Calculated properties

[LAK on r2SCAN geometries] amorphous oxide with a metal composition of In:Ga:Zn = 1:2:1, O atom (bonded to 2 In and 2 Zn; 3.90 Å from the defect) at an O vacancy holding two H (charge 0; as two H on metals; the missing O was bonded to 1 In, 2 Ga and 1 Zn; nearest metals Zn at 1.9 Å, Ga at 2.0 Å, In at 2.2 Å, Ga at 3.0 Å and Ga at 3.2 Å) (remark: such values missed their lab check; a learned potential made the glass; includes a lasting rearrangement of the glass): ¹⁷O quadrupolar coupling constant C_Q = -1.70 MHz
[rev-vdW-DF2] interstitial N in the subsurface of Si-terminated NiSi2(111), 2.0 N atoms/nm², most stable site 2.58 to 5.16 Å deep (remark: a whole plane shifted sideways, so it may depend on the slab's size): vibrational wavenumber of N in the frozen host (lowest of its three modes) = 134 cm-1, frequency ν of the second stiffest of the three localized N modes with the host held fixed = 738 cm-1, highest of the three vibrational frequencies of N (host atoms fixed) = 873 cm-1
[DFT-r2SCAN] O_i at the Σ17 (1 -5 5)/(-7 -1 1) asymmetric GB of bcc Mo, 61.9° misorientation, site ranked 19 of 60 from the most stable by a learned potential, 0.71 solute atoms per nm²: closest O-Mo approach = 2.02 Å, Bader charge of the O solute = -1.24 e, volume of the Voronoi polyhedron around the O solute = 11.1 Å³
[harmonic transition-state theory on optB88-vdW//rev-vdW-DF2] hydrogen transfer from adsorbed SiHN(C(CH3)(NCH3))(CH3) to the Rh(111) surface leaving adsorbed SiN(C(CH3)(NCH3))(CH3) (remark: the same calculation in rev-vdW-DF2 missed its lab check on barriers; no saddle, as the path falls straight to the products): base-10 logarithm of the forward reaction rate constant in s⁻¹ at 200 °C = 11.7, base-10 logarithm of the forward reaction rate constant in s⁻¹ at 300 °C = 11.9, base-10 logarithm of the forward reaction rate constant in s⁻¹ at 400 °C = 12.0, log10 of the reverse rate coefficient in s⁻¹ per surface site at 300 °C, for unit coverages of the reacting species = 10.0